First-principles data

## PF3* on Mo(110)
optB88-vdW//rev-vdW-DF2 results
remark: the same calculation in rev-vdW-DF2 missed its lab check on binding energies
free energy of adsorption with harmonic vibrational contributions at 200 °C and 10 Pa: -0.28 eV
free energy of adsorption with harmonic vibrational contributions at 300 °C and 10 Pa: -0.03 eV
free energy of adsorption with harmonic vibrational contributions at 400 °C and 10 Pa: 0.21 eV

## CH3CCH adsorbed on Ir(111)
RPBE//rev-vdW-DF2 results
remark: the same calculation in rev-vdW-DF2 missed its lab check on binding energies
free energy of adsorption with harmonic vibrational contributions at 200 °C and 10 Pa: -0.75 eV
free energy of adsorption with harmonic vibrational contributions at 300 °C and 10 Pa: -0.48 eV
free energy of adsorption with harmonic vibrational contributions at 400 °C and 10 Pa: -0.21 eV

## CH3CH2NHCH3 adsorbed on Rh(111)
r2SCAN+rVV10//rev-vdW-DF2 results
remark: the same calculation in rev-vdW-DF2 missed its lab check on binding energies; the slab's lower magnetic state isn't used
free energy of adsorption with harmonic vibrational contributions at 200 °C and 10 Pa: -0.33 eV
free energy of adsorption with harmonic vibrational contributions at 300 °C and 10 Pa: -0.07 eV
free energy of adsorption with harmonic vibrational contributions at 400 °C and 10 Pa: 0.19 eV

## Si(CH3)3(OH) adsorbed on Ru(0001)
rev-vdW-DF2 results
remark: this method missed its lab check on binding energies
free energy of adsorption with harmonic vibrational contributions at 200 °C and 10 Pa: 0.34 eV
free energy of adsorption with harmonic vibrational contributions at 300 °C and 10 Pa: 0.58 eV
free energy of adsorption with harmonic vibrational contributions at 400 °C and 10 Pa: 0.83 eV

## SiHCl3 on the Si-terminated (110) surface of Mo3Si
optB88-vdW//rev-vdW-DF2 results
remark: the same calculation in rev-vdW-DF2 missed its lab check on binding energies
free energy of adsorption with harmonic vibrational contributions at 200 °C and 10 Pa: 0.62 eV
free energy of adsorption with harmonic vibrational contributions at 300 °C and 10 Pa: 0.86 eV
free energy of adsorption with harmonic vibrational contributions at 400 °C and 10 Pa: 1.09 eV

## iPr-dad adsorbed on Ni/Si-terminated NiSi(111), iPr-dad: 1,4-diisopropyl-1,4-diazabutadiene
RPBE//rev-vdW-DF2 results
remark: the same calculation in rev-vdW-DF2 missed its lab check on binding energies; the surface itself rearranges
free energy of adsorption with harmonic vibrational contributions at 200 °C and 10 Pa: 0.36 eV
free energy of adsorption with harmonic vibrational contributions at 300 °C and 10 Pa: 0.70 eV
free energy of adsorption with harmonic vibrational contributions at 400 °C and 10 Pa: 1.03 eV

## SiF3CH3 adsorbed on Mo/Si-terminated tetragonal MoSi2(110)
r2SCAN+rVV10//rev-vdW-DF2 results
remark: the same calculation in rev-vdW-DF2 missed its lab check on binding energies
free energy of adsorption with harmonic vibrational contributions at 200 °C and 10 Pa: 0.66 eV
free energy of adsorption with harmonic vibrational contributions at 300 °C and 10 Pa: 0.89 eV
free energy of adsorption with harmonic vibrational contributions at 400 °C and 10 Pa: 1.11 eV

## (CH3)3CNH2 adsorbed on Cu(111)
rev-vdW-DF2 results
remark: this method missed its lab check on binding energies
free energy of adsorption with harmonic vibrational contributions at 200 °C and 10 Pa: 0.39 eV
free energy of adsorption with harmonic vibrational contributions at 300 °C and 10 Pa: 0.65 eV
free energy of adsorption with harmonic vibrational contributions at 400 °C and 10 Pa: 0.90 eV

## surface-bound AlH2I on aluminum-terminated θ-CuAl2(001)
optB88-vdW//rev-vdW-DF2 results
remark: the same calculation in rev-vdW-DF2 missed its lab check on binding energies
free energy of adsorption with harmonic vibrational contributions at 200 °C and 10 Pa: -0.55 eV
free energy of adsorption with harmonic vibrational contributions at 300 °C and 10 Pa: -0.28 eV
free energy of adsorption with harmonic vibrational contributions at 400 °C and 10 Pa: -0.01 eV

## CpH adsorbed on Si-terminated CoSi2(111)
r2SCAN+rVV10//rev-vdW-DF2 results
remark: the same calculation in rev-vdW-DF2 missed its lab check on binding energies
free energy of adsorption with harmonic vibrational contributions at 200 °C and 10 Pa: 0.04 eV
free energy of adsorption with harmonic vibrational contributions at 300 °C and 10 Pa: 0.34 eV
free energy of adsorption with harmonic vibrational contributions at 400 °C and 10 Pa: 0.63 eV

## BH2OH* on W(110)
optB88-vdW//rev-vdW-DF2 results
remark: the same calculation in rev-vdW-DF2 missed its lab check on binding energies
free energy of adsorption with harmonic vibrational contributions at 200 °C and 10 Pa: -0.88 eV
free energy of adsorption with harmonic vibrational contributions at 300 °C and 10 Pa: -0.61 eV
free energy of adsorption with harmonic vibrational contributions at 400 °C and 10 Pa: -0.34 eV

## CO2 on the Si-terminated (10-12) surface of NbSi2
optB88-vdW//rev-vdW-DF2 results
remark: the same calculation in rev-vdW-DF2 missed its lab check on binding energies; the surface itself rearranges; some starts fell apart, so it may be short-lived
free energy of adsorption with harmonic vibrational contributions at 200 °C and 10 Pa: 0.47 eV
free energy of adsorption with harmonic vibrational contributions at 300 °C and 10 Pa: 0.71 eV
free energy of adsorption with harmonic vibrational contributions at 400 °C and 10 Pa: 0.94 eV

## Al(CH3CH(CH2)CH3)2Cp adsorbed on Al-terminated RuAl(100)
r2SCAN+rVV10//rev-vdW-DF2 results
remark: the same calculation in rev-vdW-DF2 missed its lab check on binding energies
free energy of adsorption with harmonic vibrational contributions at 200 °C and 10 Pa: -0.23 eV
free energy of adsorption with harmonic vibrational contributions at 300 °C and 10 Pa: 0.11 eV
free energy of adsorption with harmonic vibrational contributions at 400 °C and 10 Pa: 0.44 eV

## N2* on Ni(111)
rev-vdW-DF2 results
remark: this method missed its lab check on binding energies
free energy of adsorption with harmonic vibrational contributions at 200 °C and 10 Pa: 0.55 eV
free energy of adsorption with harmonic vibrational contributions at 300 °C and 10 Pa: 0.77 eV
free energy of adsorption with harmonic vibrational contributions at 400 °C and 10 Pa: 0.98 eV

## Ti(N(CH3)2)4 adsorbed on Si-terminated C49-TiSi2(021) (axes a < c < b)
r2SCAN+rVV10//rev-vdW-DF2 results
remark: the same calculation in rev-vdW-DF2 missed its lab check on binding energies
free energy of adsorption with harmonic vibrational contributions at 200 °C and 10 Pa: -0.06 eV
free energy of adsorption with harmonic vibrational contributions at 300 °C and 10 Pa: 0.33 eV
free energy of adsorption with harmonic vibrational contributions at 400 °C and 10 Pa: 0.72 eV

## Al(N(CH3)2)I2 adsorbed on Al-terminated Al3Ti(110)
optB88-vdW//rev-vdW-DF2 results
remark: the same calculation in rev-vdW-DF2 missed its lab check on binding energies
free energy of adsorption with harmonic vibrational contributions at 200 °C and 10 Pa: -1.21 eV
free energy of adsorption with harmonic vibrational contributions at 300 °C and 10 Pa: -0.91 eV
free energy of adsorption with harmonic vibrational contributions at 400 °C and 10 Pa: -0.62 eV

## Al(acac)(CH3)2 on the Al/Sc-terminated Al3Sc(111) surface, acac: acetylacetonate
optB88-vdW//rev-vdW-DF2 results
remark: the same calculation in rev-vdW-DF2 missed its lab check on binding energies
free energy of adsorption with harmonic vibrational contributions at 200 °C and 10 Pa: -0.11 eV
free energy of adsorption with harmonic vibrational contributions at 300 °C and 10 Pa: 0.22 eV
free energy of adsorption with harmonic vibrational contributions at 400 °C and 10 Pa: 0.54 eV

## Al(C2H5)2F adsorbed on Al/Co-terminated CoAl(110)
r2SCAN+rVV10//rev-vdW-DF2 results
remark: the same calculation in rev-vdW-DF2 missed its lab check on binding energies; some starts fell apart, so it may be short-lived; the slab's lower magnetic state isn't used
free energy of adsorption with harmonic vibrational contributions at 200 °C and 10 Pa: -0.62 eV
free energy of adsorption with harmonic vibrational contributions at 300 °C and 10 Pa: -0.32 eV
free energy of adsorption with harmonic vibrational contributions at 400 °C and 10 Pa: -0.03 eV

## CH3OH* on Pt(111)
rev-vdW-DF2 results
remark: this method missed its lab check on binding energies
free energy of adsorption with harmonic vibrational contributions at 200 °C and 10 Pa: 0.60 eV
free energy of adsorption with harmonic vibrational contributions at 300 °C and 10 Pa: 0.82 eV
free energy of adsorption with harmonic vibrational contributions at 400 °C and 10 Pa: 1.05 eV